1. TiGeTe4 (Cmc21, orthorhombic), (010) surface, slab: large: learned potential, on a structure that it relaxed and DFT didn't MLIP adsorption energy of H (MLIP-relaxed structure, no DFT relaxation) 1.05 eV
2. Chevrel-phase NaMo6Se8, (10-11) surface: learned potential, on a structure that it relaxed and DFT didn't MLIP adsorption energy of H (MLIP-relaxed structure, no DFT relaxation) 0.11 eV, adsorption energy of OH predicted by a machine-learned interatomic potential on its own optimized structure, with no DFT optimization -0.017 eV, E_ads(H) − E_ads(OH) (ML potential energies and geometry, not DFT-relaxed) 0.13 eV
3. Ti5CuSn3 (P63/mcm), (0001) surface, slab: large: learned potential, on a structure that it relaxed and DFT didn't MLIP adsorption energy of H (MLIP-relaxed structure, no DFT relaxation) -0.785 eV
4. Y3Ir3Al (Cmcm, orthorhombic), (001) surface: learned potential, on a structure that it relaxed and DFT didn't MLIP adsorption energy of H (MLIP-relaxed structure, no DFT relaxation) -1.23 eV
5. Ti4VSiSb2 (I4/mcm, tetragonal), (100) surface, slab: large: learned potential, on a structure that it relaxed and DFT didn't MLIP adsorption energy of H (MLIP-relaxed structure, no DFT relaxation) -1.06 eV
6. RhCu2 (P-3m1), (01-11) surface: learned potential, on a structure that it relaxed and DFT didn't MLIP adsorption energy of H (MLIP-relaxed structure, no DFT relaxation) -0.59 eV, adsorption energy of CO predicted by a machine-learned interatomic potential on its own optimized structure, with no DFT optimization -1.82 eV, E_ads(H) − E_ads(CO) (ML potential energies and geometry, not DFT-relaxed) 1.23 eV
7. CaNb3O6 (Immm, orthorhombic), (101) surface, slab: large: learned potential, on a structure that it relaxed and DFT didn't MLIP adsorption energy of H (MLIP-relaxed structure, no DFT relaxation) -0.20 eV
8. Ti10O13 (C2/m, monoclinic), (010) surface, slab: large: learned potential, on a structure that it relaxed and DFT didn't MLIP adsorption energy of H (MLIP-relaxed structure, no DFT relaxation) 0.021 eV
9. Fe2Al3 (I4/mmm, tetragonal), (001) surface, slab: large: learned potential, on a structure that it relaxed and DFT didn't MLIP adsorption energy of H (MLIP-relaxed structure, no DFT relaxation) -0.17 eV, adsorption energy of CH3 predicted by a machine-learned interatomic potential on its own optimized structure, with no DFT optimization 0.17 eV, E_ads(H) − E_ads(CH3) (ML potential energies and geometry, not DFT-relaxed) -0.35 eV
10. KMo3Se3 (P63/m, hexagonal), (10-10) surface: learned potential, on a structure that it relaxed and DFT didn't MLIP adsorption energy of H (MLIP-relaxed structure, no DFT relaxation) 1.12 eV, adsorption energy of OH predicted by a machine-learned interatomic potential on its own optimized structure, with no DFT optimization 0.618 eV, E_ads(H) − E_ads(OH) (ML potential energies and geometry, not DFT-relaxed) 0.50 eV
11. HoIrCu (Imma), (001) surface: learned potential, on a structure that it relaxed and DFT didn't MLIP adsorption energy of H (MLIP-relaxed structure, no DFT relaxation) -0.86 eV, adsorption energy of OH predicted by a machine-learned interatomic potential on its own optimized structure, with no DFT optimization -1.33 eV, E_ads(H) − E_ads(OH) (ML potential energies and geometry, not DFT-relaxed) 0.47 eV
12. FeNiSi (Pnma), (210) surface, slab: large: learned potential, on a structure that it relaxed and DFT didn't MLIP adsorption energy of H (MLIP-relaxed structure, no DFT relaxation) -0.63 eV, adsorption energy of CH3 predicted by a machine-learned interatomic potential on its own optimized structure, with no DFT optimization 0.41 eV, E_ads(H) − E_ads(CH3) (ML potential energies and geometry, not DFT-relaxed) -1.04 eV
13. ordered Mg0.25Zn0.75S (P-43m, cubic), (100) surface, slab: large: learned potential, on a structure that it relaxed and DFT didn't MLIP adsorption energy of H (MLIP-relaxed structure, no DFT relaxation) 1.52 eV
14. TaPd5Be4 (P4/mmm, tetragonal), (105) surface, slab: large: learned potential, on a structure that it relaxed and DFT didn't MLIP adsorption energy of H (MLIP-relaxed structure, no DFT relaxation) -0.82 eV, adsorption energy of CO predicted by a machine-learned interatomic potential on its own optimized structure, with no DFT optimization -1.82 eV, E_ads(H) − E_ads(CO) (ML potential energies and geometry, not DFT-relaxed) 1.00 eV
15. LaP5 (P21/m, monoclinic), (001) surface, slab: large: learned potential, on a structure that it relaxed and DFT didn't MLIP adsorption energy of H (MLIP-relaxed structure, no DFT relaxation) 0.337 eV, adsorption energy of CO predicted by a machine-learned interatomic potential on its own optimized structure, with no DFT optimization -0.44 eV, E_ads(H) − E_ads(CO) (ML potential energies and geometry, not DFT-relaxed) 0.77 eV
16. Cu2FeGeSe4 (I-42m, tetragonal), (102) surface, slab: large: learned potential, on a structure that it relaxed and DFT didn't MLIP adsorption energy of H (MLIP-relaxed structure, no DFT relaxation) -0.49 eV
17. spinel Ni2CoO4 (Fd-3m, cubic), (100) surface, slab: large: learned potential, on a structure that it relaxed and DFT didn't MLIP adsorption energy of H (MLIP-relaxed structure, no DFT relaxation) -1.52 eV, MLIP adsorption energy of S (MLIP-relaxed structure, no DFT relaxation) -0.14 eV, E_ads(H) − E_ads(S) from an MLIP (MLIP-relaxed structure, no DFT relaxation) -1.38 eV
18. ordered Hf0.2Zr0.8N (I4/m, tetragonal), (001) surface: learned potential, on a structure that it relaxed and DFT didn't MLIP adsorption energy of H (MLIP-relaxed structure, no DFT relaxation) -0.33 eV, adsorption energy of N2 predicted by a machine-learned interatomic potential on its own optimized structure, with no DFT optimization -0.31 eV, E_ads(H) − E_ads(N2) (ML potential energies and geometry, not DFT-relaxed) -0.03 eV
19. Ti3Cu4 (I4/mmm, tetragonal), (001) surface, slab: large: learned potential, on a structure that it relaxed and DFT didn't MLIP adsorption energy of H (MLIP-relaxed structure, no DFT relaxation) -0.65 eV
20. ScZr2Ga2 (P4/mbm, tetragonal), (310) surface, slab: large: learned potential, on a structure that it relaxed and DFT didn't MLIP adsorption energy of H (MLIP-relaxed structure, no DFT relaxation) -1.29 eV, MLIP adsorption energy of N (MLIP-relaxed structure, no DFT relaxation) -3.65 eV, E_ads(H) − E_ads(N) from an MLIP (MLIP-relaxed structure, no DFT relaxation) 2.36 eV
21. ErNiSi3 (Cmmm, orthorhombic), (131) surface: learned potential, on a structure that it relaxed and DFT didn't MLIP adsorption energy of H (MLIP-relaxed structure, no DFT relaxation) -0.30 eV, adsorption energy of CO predicted by a machine-learned interatomic potential on its own optimized structure, with no DFT optimization -1.43 eV, E_ads(H) − E_ads(CO) (ML potential energies and geometry, not DFT-relaxed) 1.13 eV
22. Ba12CaAu7 (R-3, rhombohedral), (11-20) surface: learned potential, on a structure that it relaxed and DFT didn't MLIP adsorption energy of H (MLIP-relaxed structure, no DFT relaxation) -0.491 eV, adsorption energy of CO predicted by a machine-learned interatomic potential on its own optimized structure, with no DFT optimization -0.96 eV, E_ads(H) − E_ads(CO) (ML potential energies and geometry, not DFT-relaxed) 0.47 eV
23. Ta2Fe3Ga (P63/mmc, hexagonal), (0001) surface, slab: large: learned potential, on a structure that it relaxed and DFT didn't MLIP adsorption energy of H (MLIP-relaxed structure, no DFT relaxation) -0.76 eV, adsorption energy of CH3 predicted by a machine-learned interatomic potential on its own optimized structure, with no DFT optimization -0.08 eV, E_ads(H) − E_ads(CH3) (ML potential energies and geometry, not DFT-relaxed) -0.68 eV
24. Sc3VN4 (Cmmm), (201) surface, slab: large: learned potential, on a structure that it relaxed and DFT didn't MLIP adsorption energy of H (MLIP-relaxed structure, no DFT relaxation) -0.13 eV, MLIP adsorption energy of N (MLIP-relaxed structure, no DFT relaxation) 1.21 eV, E_ads(H) − E_ads(N) from an MLIP (MLIP-relaxed structure, no DFT relaxation) -1.346 eV